Simulation summary

At the r2SCAN+U level, NiCu2F5 (Cmcm) shows a mean Bader basin volume (Cu) of 11.3 Å³, a mean Bader basin volume (Ni) of 8.9 Å³ and a mean Bader basin volume (F) of 13.9 Å³.
According to DFT-r2SCAN, AlCuPt2Sr (I-4m2) has a states at the Fermi level of 0.42 per eV per atom.
At the r2SCAN+rVV10 level, La2AgInTe5 (Cmc21) shows a mean electron mass of 0.50 electron masses.
At the r2SCAN shifted to the HSE06 gap level, suolunite (Ca2Si2O5(OH)2·H2O) (Fdd2) shows a refractive index at 589 nm (along a) of 1.62, a refractive index at 589 nm (along b) of 1.63 and a refractive index at 589 nm (along c) of 1.63. In experiments on it, the refractive index is 1.62 (suolunite, at 589 nm, middle principal value) and the refractive index is 1.623 (suolunite, at 589 nm, greatest principal value).